DFT results

At the r2SCAN level, an O atom (bonded to 2 In and 1 Ga; 3.24 Å from the defect) at interstitial H (charge -1; as a hydroxyl; nearest metals Zn at 2.3 Å, Ga at 2.3 Å, In at 2.6 Å, In at 2.8 Å and In at 2.8 Å) in amorphous InGaZnO4 of low density (4.75 g/cm³) (remark: such values missed their lab check; a learned potential made the glass; it may ionize in a larger cell; metals trap two of the electrons, and in HSE06 such forms are almost never as stable as charge +1; includes a lasting rearrangement of the glass) shows an oxygen-17 quadrupolar coupling C_Q of 4.81 MHz and an EFG tensor asymmetry of 0.63.